Computed values

tetragonal lithium aluminum disulfide [I-42d]
functional: r2SCAN
net moment: 0.0 μB per atom